formula & symmetry & functional & result \\
\hline
C$_{16}$H$_{36}$Cu$_2$F$_{12}$N$_6$O$_4$P$_2$ & P$\bar{1}$, No. 2 & r2SCAN+rVV10 & number of 2p electrons per nitrogen atom in filled states 3.8; barycentre of the filled part of the N 2p band referenced to the valence band edge E$_v$ -6.06 eV; number of 1s electrons per hydrogen atom in filled states 0.6; barycentre of the filled part of the H 1s band referenced to the valence band edge E$_v$ -6.05 eV; number of 3d electrons per copper atom in filled states 9.3; barycentre of the filled part of the Cu 3d band referenced to the valence band edge E$_v$ -2.24 eV \\
DyFe6Ga6 & Immm & DFT (r2SCAN) & number of 5d electrons per dysprosium atom in filled states 2.5; dysprosium 5d band centre (filled states only, Fermi level at zero) -2.80 eV; number of 3d electrons per iron atom in filled states 6.8; iron 3d band centre (filled states only, Fermi level at zero) -2.47 eV; number of 4s electrons per gallium atom in filled states 1.2; gallium 4s band centre (filled states only, Fermi level at zero) -6.64 eV \\
CsMgGaF6 & Imma & DFT (r2SCAN) & number of 5p electrons per cesium atom in filled states 5.9; barycentre of the filled part of the Cs 5p band referenced to the valence band edge E$_v$ -4.52 eV; number of 4s electrons per gallium atom in filled states 0.4; barycentre of the filled part of the Ga 4s band referenced to the valence band edge E$_v$ -5.42 eV; number of 4p electrons per gallium atom in filled states 0.6; barycentre of the filled part of the Ga 4p band referenced to the valence band edge E$_v$ -3.40 eV \\
LaGa & P2$_1$2$_1$2$_1$, No. 19 & DFT (r2SCAN) & number of 5d electrons per lanthanum atom in filled states 2.1; lanthanum 5d band centre (filled states only, Fermi level at zero) -1.74 eV; number of 4f electrons per lanthanum atom in filled states 0.1; lanthanum 4f band centre (filled states only, Fermi level at zero) -1.11 eV; number of 4s electrons per gallium atom in filled states 1.1; gallium 4s band centre (filled states only, Fermi level at zero) -6.15 eV \\
Pt2ZnIn2 & Immm & DFT (r2SCAN) & number of 5p electrons per indium atom in filled states 2.2; indium 5p band centre (filled states only, Fermi level at zero) -4.05 eV \\
Y$_3$Co$_4$B$_4$N$_3$ & I4/mmm, No. 139 & DFT (r2SCAN) & number of 2p electrons per nitrogen atom in filled states 4.1; nitrogen 2p band centre (filled states only, Fermi level at zero) -4.79 eV \\
Y3CoGa & C2/m & DFT (r2SCAN) & number of 4d electrons per yttrium atom in filled states 2.0; yttrium 4d band centre (filled states only, Fermi level at zero) -1.48 eV; number of 3d electrons per cobalt atom in filled states 7.9; cobalt 3d band centre (filled states only, Fermi level at zero) -1.84 eV; number of 4s electrons per gallium atom in filled states 1.2; gallium 4s band centre (filled states only, Fermi level at zero) -6.20 eV \\
SrZn & Pm-3m & DFT (r2SCAN) & number of 3d electrons per zinc atom in filled states 10; zinc 3d band centre (filled states only, Fermi level at zero) -7.19 eV \\
Y$_2$PdSn$_3$ & Cm, No. 8 & DFT (r2SCAN) & number of 5p electrons per tin atom in filled states 2.8; tin 5p band centre (filled states only, Fermi level at zero) -2.91 eV \\
Zr$_2$MoPd & P4/mmm, No. 123 & DFT (r2SCAN) & number of 4d electrons per zirconium atom in filled states 2.9; zirconium 4d band centre (filled states only, Fermi level at zero) -2.05 eV; number of 4d electrons per molybdenum atom in filled states 5.4; molybdenum 4d band centre (filled states only, Fermi level at zero) -1.58 eV; number of 4d electrons per palladium atom in filled states 9.2; palladium 4d band centre (filled states only, Fermi level at zero) -3.75 eV \\
TiCo2Zn & P4/mmm & DFT (r2SCAN) & number of 3d electrons per titanium atom in filled states 3.0; titanium 3d band centre (filled states only, Fermi level at zero) -2.29 eV; number of 3d electrons per cobalt atom in filled states 7.9; cobalt 3d band centre (filled states only, Fermi level at zero) -2.14 eV; number of 3d electrons per zinc atom in filled states 9.9; zinc 3d band centre (filled states only, Fermi level at zero) -7.34 eV \\
Sr4FeSnO8 & P4/mmm & r2SCAN+U & number of 3d electrons per iron atom in filled states 5.6; iron 3d band centre (filled states only, Fermi level at zero) -6.24 eV; number of 5s electrons per tin atom in filled states 0.6; tin 5s band centre (filled states only, Fermi level at zero) -7.52 eV; number of 5p electrons per tin atom in filled states 0.9; tin 5p band centre (filled states only, Fermi level at zero) -4.77 eV \\